Computed values

GGA-PBEsol run on orthorhombic MgAl₃B₈ (Pmmm), neutral boron vacancy (site 3 of 3), 48-atom host supercell, chemical potentials taken from the elemental phases finished: formation energy E_f = 2.96 eV
GGA-PBEsol run on B33 HfNi (Cmcm), (010) surface, d_slab = 19.4 Å finished: work function = 3.94 eV
r2SCAN meta-GGA run on Ga2NAs (P3m1) finished: density of electronic states g(E) within roughly 0.2 eV on either side of the Fermi level = 0.104 states/eV per atom
DFT-LDA run on TiTaAl4 (Amm2), (010) surface, 7.7 Å film finished: density of electronic states g(E) within roughly 0.2 eV on either side of the Fermi level = 0.502 states/eV per atom